| Crystal | Symmetry | System | Method | Remark | Result |
|---|---|---|---|---|---|
| Nb1 O8 Ti3 | Pmm2 | (010) plane strained biaxially by +2.4%, remaining dimensions unchanged | PBE | doubtful | D(E) averaged from about 0.4 eV below to about 0.4 eV above E_F 0.355 states/eV per atom |
| La2MgIn9 | P-3m1 | +3% biaxial strain in the (0001) plane | r2SCAN | - | D(E) averaged from about 0.4 eV below to about 0.4 eV above E_F 0.526 states/eV per atom; average in-plane stress (tensile positive) 2.590 GPa |
| N3 Nb2 Ta1 | Cmcm | 56% unlike-species pairs, Cmcm ordering | PBE | - | D(E) averaged from about 0.4 eV below to about 0.4 eV above E_F 0.196 states/eV per atom; energy difference ΔE with respect to the Amm2 ordered configuration -1.331 meV per atom |
| Co3 Ni1 Si8 | Cmmm | +4.5% axial strain in the [100] direction | revPBE | - | D(E) averaged from about 0.4 eV below to about 0.4 eV above E_F 0.287 states/eV per atom |